{"formula": "CuSc3O6 (copper scandium oxide)", "sg": "No. 146", "xc": "DFT (r2SCAN)", "remark": "the magnetic order is undecided", "net magnetic moment [μB per atom]": 0.20}
{"formula": "Ba2CuTaTe5 (barium copper tantalum telluride)", "sg": "No. 14", "xc": "DFT (r2SCAN)", "calculated least direct gap [eV]": 1.51}
{"formula": "Cu9Fe3Mg8O27Sb4", "sg": "No. 189", "xc": "r2SCAN+U", "magnetisation with spins free to turn [T]": 0.00, "lead of the lowest order, collinear or not, over parallel spins [meV per magnetic atom]": 329}
{"formula": "Sn2VO6 (tin vanadium oxide)", "sg": "No. 62", "xc": "r2SCAN+U+rVV10", "density [g/cm³]": 6.10, "energy above competing phases [meV/atom]": 30}
{"formula": "In7Si2 (indium silicide)", "sg": "No. 63", "xc": "DFT (r2SCAN)", "net magnetic moment [μB per atom]": 0.00}
{"formula": "F2O4Ru2V", "sg": "No. 31", "xc": "r2SCAN+U", "formation energy [eV per atom]": -1.86}
{"formula": "La3ScGe3 (lanthanum scandium germanide)", "sg": "No. 5", "xc": "DFT (r2SCAN)", "volume [Å³ per atom]": 27.3}
{"formula": "MnSc2HfSe6", "sg": "P-1", "xc": "r2SCAN+rVV10", "net magnetic moment [μB per atom]": 0.00}